First-principles data

We ran r2SCAN meta-GGA on AsBa$_{4}$Br$_{2}$Cl$_{3}$ in Imm2 and found that its theoretical bandgap energy is 1.9 eV.
We ran PET-OMAD-S (machine-learned potential) on dititanium nitride in R-3m and found that its frequency of the lowest Γ-point optical mode (negative values denote imaginary frequencies) is 235.7 1/cm.
When Ag$_{2}$CaP$_{2}$Sr in P-3m1 is calculated with DFT (PBEsol) (remark: doubtful: the gap is so narrow that the bands may be inverted), the CBM effective mass is 0.35 m_e.
We ran WC on Cu$_{3}$V in Pm-3m and found that its average volume per atom is 12 Å³ per atom.